Simulation summary

tetragonal PdNi4 [I4/mmm, tetragonal]; HSE; computed band gap 0.00 eV
tetragonal Sc5Sb4Se [I4/m, tetragonal]; HSE; computed band gap 0.00 eV
tetragonal CuGa2Te4(101) [I-42m, tetragonal], film 15.5 angstroms in thickness; HISS; computed band gap 0.00 eV
tetragonal Rb2CdCl2Br2(100) [I4/mmm, tetragonal], film 10.4 angstroms in thickness; HSE; computed band gap 4.04 eV